At the r2SCAN+rVV10 level, Tl(NH3)2Cl (space group C2/c) shows an RMS atomic displacement (Tl, a axis, 298 K) of 0.227 Å, an rms vibrational amplitude of Tl in the b direction at 298 K of 0.190 Å, a u<sub>rms</sub> of Tl along c at 298 K of 0.245 Å, an RMS atomic displacement (N, a axis, 298 K) of 0.184 Å, an rms vibrational amplitude of N in the b direction at 298 K of 0.224 Å and a u<sub>rms</sub> of N along c at 298 K of 0.229 Å.
According to r2SCAN+rVV10 with HSE06 band edges, P21/m NbSe3(001) on I-42d ZnSnAs2(110) (remark: this method failed a lab check: a barrier's change between two metals on one substrate) has an electron Schottky barrier of 0.26 eV and a hole Schottky barrier of 0.38 eV.